DFT results

hybrid DFT (HSE06) gives Ca incorporated on the In sublattice (CaIn) in bixbyite In₂O₃ (Ia3̄) (charge +1, spin 1, on the In site with 6 O at a mean 2.18 Å, about Ci symmetry, nucleus: Ca with 6 O at 2.28 to 2.37 Å, part of the defect, 2.37 Å from the atom with the most spin) (remark: a lower, rearranged state exists; the isotropic part lacks core polarization) a principal ⁴³Ca hyperfine value (smallest in size) of 1.90 MHz, a principal ⁴³Ca hyperfine value (middle in size) of 2.45 MHz and a principal ⁴³Ca hyperfine value (largest in size) of 2.57 MHz.